diamond cubic Si, H at an interstitial site adjacent to substitutional Ge, charge 0, spin 1/2, about C3v symmetry, nucleus: Si with 4 Si at 2.36 Å, 4.46 Å from the atom with the most spin, mean of 3 alike by HSE06 (remark: this charge is never the stable one; probably depends on the cell's size) => spin density integrated over the atom's Voronoi cell 0.004 electrons, integrated s spin density inside the atomic PAW sphere 0.001 electrons